DFT results

an unsupported 8-cation-layer (001) slab cleaved from ferroelectric o-HfO2 (Pca21) (P along [001], double-sided H2O adsorption (2 per face) with 1 H⁺ removed at P+ and re-adsorbed at P−, all per 26 Å² cell) was studied in r2SCAN+rVV10 (remark: not checked against measurements), where its surface energy (mean of both faces, relative to the crystal and free H2O at 0 K) equals -0.2 J/m², its energy relative to the bulk monoclinic (P21/c) phase and free H2O at 0 K equals 8.2 meV per cation and its energy of the crystal that it was cut from relative to the bulk monoclinic (P21/c) phase equals 44.8 meV per cation.
an isolated slab with 8 metal-atom layers built from bulk antipolar Pbca Hf0.5Zr0.5O2 in the (210) orientation (indices defined for lattice constants 10.0, 5.2, 5.1 Å, hafnium and zirconium occupying alternate planes, nothing adsorbed) was studied in r2SCAN on r2SCAN+rVV10 geometries (remark: not checked against measurements), where its surface energy (mean of both faces) equals 1.7 J/m², its energy relative to the bulk monoclinic (P21/c) phase equals 533.1 meV per cation, its energy of the crystal that it was cut from relative to the bulk monoclinic (P21/c) phase equals 41.3 meV per cation and its magnitude of the difference between its faces' vacuum levels equals 0.11 eV.
an unsupported 12-cation-layer (101) slab cleaved from ferroelectric o-ZrO2 (Pca21) (P along [001], double-sided H2O adsorption (3 per face) with 1 H⁺ removed at P+ and re-adsorbed at P−, all per 37 Å² cell) was studied in one-shot HSE06 on r2SCAN+rVV10 orbitals and geometries (remark: not checked against measurements), where its surface energy (mean of both faces, relative to the crystal and free H2O at 0 K) equals 0.0 J/m², its energy relative to the bulk monoclinic (P21/c) phase and free H2O at 0 K equals 58.0 meV per cation and its energy of the crystal that it was cut from relative to the bulk monoclinic (P21/c) phase equals 62.4 meV per cation.